Q: What does r2SCAN meta-GGA give for an O atom (bonded to 3 Ga; 2.96 Å from the defect) at interstitial H (charge -1; as a hydroxyl; nearest metals Ga at 2.6 Å, In at 2.7 Å, Ga at 2.8 Å, Ga at 3.1 Å and Ga at 3.2 Å) in a-In-Ga-O (cation ratio In:Ga = 1:5) (remark: such values missed their lab check; a learned potential made the glass; metals trap two of the electrons, and in HSE06 such forms are almost never as stable as charge +1; includes a lasting rearrangement of the glass)?
A: The oxygen-17 quadrupolar coupling C_Q is 6.31 MHz and the asymmetry parameter of the nuclear quadrupole interaction is 0.10.

Q: What does HSE06 on r2SCAN geometries give for an O atom (bonded to 1 In and 2 Ga; 2.58 Å from the defect) at an O vacancy with one H 2.9 Å away (charge -1; as H on metal; the missing O was bonded to 3 In; the metals nearest to the vacant site are In at 1.9 Å, In at 1.9 Å, In at 2.0 Å, Zn at 2.9 Å and Ga at 3.5 Å) in a-InGaZnO4 (cooling rate 3 K/ps) (remark: such values missed their lab check; a learned potential made the glass; metals trap two of the electrons, and in HSE06 such forms are almost never as stable as charge +1; includes a lasting rearrangement of the glass)?
A: The oxygen-17 quadrupolar coupling C_Q is 6.34 MHz.

Q: What does r2SCAN meta-GGA give for an O atom (bonded to 2 In and 2 Zn; 3.67 Å from the defect) at an O vacancy holding one H (charge +1; as H on metal; the missing O was bonded to 3 In and 1 Zn; nearest metals In at 2.3 Å, In at 2.4 Å, In at 2.4 Å, Zn at 2.7 Å and In at 2.9 Å) in a-In-Zn-O (cation ratio In:Zn = 2:1) (remark: such values missed their lab check; a learned potential made the glass; the structure isn't a minimum in HSE06; includes a lasting rearrangement of the glass)?
A: The oxygen-17 quadrupolar coupling C_Q is 2.50 MHz and the asymmetry parameter of the nuclear quadrupole interaction is 0.50.

Q: What does LAK on r2SCAN geometries give for an O atom (bonded to 2 Ga and 1 Zn; 3.46 Å from the defect) at interstitial H (charge +1; as a hydroxyl; nearest metals Ga at 2.4 Å, Ga at 2.5 Å, In at 2.6 Å, Ga at 2.7 Å and In at 3.0 Å) in amorphous oxide with a metal composition of In:Ga:Zn = 1:2:1 (remark: such values missed their lab check; a learned potential made the glass)?
A: The oxygen-17 quadrupolar coupling C_Q is 4.31 MHz.

Q: What does r2SCAN meta-GGA give for an O atom (bonded to 3 Ga; 3.11 Å from the defect) at an O vacancy holding one H (charge +1; as H on metal; the missing O was bonded to 3 Ga; nearest metals Ga at 1.8 Å, Ga at 2.1 Å, Ga at 2.9 Å, Ga at 3.1 Å and Ga at 3.7 Å) in amorphous Ga-Zn oxide (Ga:Zn = 5:1) (remark: such values missed their lab check; a learned potential made the glass; includes a lasting rearrangement of the glass)?
A: The oxygen-17 quadrupolar coupling C_Q is 5.13 MHz and the asymmetry parameter of the nuclear quadrupole interaction is 0.31.

Q: What does HSE06 on r2SCAN geometries give for an O atom (bonded to 1 In, 1 Ga and 1 Zn; 3.03 Å from the defect) at an O vacancy (charge +2; the missing O was bonded to 2 Ga and 2 Zn; nearest metals Ga at 1.9 Å, Zn at 2.4 Å, Ga at 2.4 Å, Zn at 2.5 Å and Zn at 3.6 Å) in amorphous oxide with a metal composition of In:Ga:Zn = 2:1:3 (remark: such values missed their lab check; a learned potential made the glass; includes a lasting rearrangement of the glass)?
A: The oxygen-17 quadrupolar coupling C_Q is 5.65 MHz.

Task: estimate the r2SCAN meta-GGA result for an O atom (bonded to 1 Ga and 3 Zn; 3.90 Å from the defect) at interstitial H (charge -1; as a hydroxyl; nearest metals Zn at 2.5 Å, Zn at 2.5 Å, Zn at 2.6 Å, Zn at 2.6 Å and Zn at 2.9 Å) in a-Ga-Zn-O (cation ratio Ga:Zn = 1:5) (remark: such values missed their lab check; a learned potential made the glass; it may ionize in a larger cell; metals trap two of the electrons, and in HSE06 such forms are almost never as stable as charge +1; includes a lasting rearrangement of the glass).
Answer: oxygen-17 quadrupolar coupling C_Q -2.70 MHz and asymmetry parameter of the nuclear quadrupole interaction 0.79

Q: What does r2SCAN meta-GGA give for an O atom (bonded to 2 In and 1 Ga; 2.31 Å from the defect) at interstitial H (charge -1; as a hydroxyl; nearest metals Ga at 2.6 Å, In at 2.7 Å, In at 2.9 Å, In at 2.9 Å and Ga at 2.9 Å) in a-In-Ga-O (cation ratio In:Ga = 1:1) (remark: such values missed their lab check; a learned potential made the glass; metals trap two of the electrons, and in HSE06 such forms are almost never as stable as charge +1)?
A: The oxygen-17 quadrupolar coupling C_Q is 5.85 MHz and the asymmetry parameter of the nuclear quadrupole interaction is 0.16.

Task: estimate the r2SCAN with semicore states result for an O atom (bonded to 4 Ga at 1.85 to 2.16 Å) in Ga2O3 with an amorphous structure (defect-free, quenched sample 6) (remark: such values missed their lab check; a learned potential made the glass).
Answer: oxygen-17 quadrupolar coupling C_Q 2.08 MHz

Task: estimate the HSE06 on r2SCAN geometries result for an O atom (of a hydroxyl; neighbours In at 2.29 Å (which has 6 O), In at 2.38 Å (5 O), In at 2.41 Å (6 O); H at 0.983 Å; 0.98 Å from the defect) at interstitial H (charge -1; as a hydroxyl; nearest metals Ga at 2.3 Å, In at 2.8 Å, In at 2.8 Å, In at 2.9 Å and Ga at 2.9 Å) in amorphous oxide with a metal composition of In:Ga:Zn = 2:3:1 (remark: such values missed their lab check; a learned potential made the glass; metals trap two of the electrons, and in HSE06 such forms are almost never as stable as charge +1; includes a lasting rearrangement of the glass).
Answer: oxygen-17 quadrupolar coupling C_Q -5.42 MHz and asymmetry parameter of the nuclear quadrupole interaction 0.45

Q: What does LAK on r2SCAN geometries give for an O atom (bonded to 3 Ga and 1 Zn; 2.95 Å from the defect) at an O vacancy (charge 0; the missing O was bonded to 2 Ga; nearest metals Ga at 1.7 Å, Ga at 1.7 Å, Zn at 2.7 Å, Ga at 2.9 Å and Zn at 3.1 Å) in amorphous oxide with a metal composition of In:Ga:Zn = 1:4:1 (remark: such values missed their lab check; a learned potential made the glass; the sign means little, as η is near 1)?
A: The oxygen-17 quadrupolar coupling C_Q is 1.61 MHz.

Q: What does LAK on r2SCAN geometries give for an O atom (bonded to 4 In at 2.10 to 2.49 Å) in a-In-Zn-O (cation ratio In:Zn = 5:1) (defect-free, quenched sample 6) (remark: such values missed their lab check; a learned potential made the glass)?
A: The oxygen-17 quadrupolar coupling C_Q is -2.93 MHz.